{"formula": "ZrSc3N4", "sg": "Pm-3m", "xc": "DFT (LDA)", "average DOS within approximately ±0.2 eV of the Fermi level [states/eV per atom]": 0.146}
{"formula": "Rb3NbO8", "sg": "I-42m", "xc": "DFT-HSE06", "remark": "doubtful", "direction-averaged hole mass mh (harmonic mean) [m0]": 4.619}
{"formula": "D022 VPt3", "sg": "I4/mmm", "xc": "DFT-r2SCAN", "compression modulus [GPa]": 255}
{"formula": "Ca2PdAu3Ga2", "sg": "P3m1", "xc": "MACE-MPA-0 (machine-learned potential)", "remark": "without LO-TO splitting", "highest-frequency Γ mode without LO–TO splitting [cm^-1]": 180}